Compound & Space group & System & Theory & Result \\
\hline
Dy2Cu(SO4)2(TeO3)2 & P-1, triclinic & - & r2SCAN and HSE06 & static permittivity 9.2 \\
aragonite-type LaBO3 & - & temperature: 300 K & DFT-r2SCAN & cubic forces at classical thermal displacements percent of harmonic 14; four phonon percent of heat carrying phonons scattering 6; tunnelling percent of conductivity 7 \\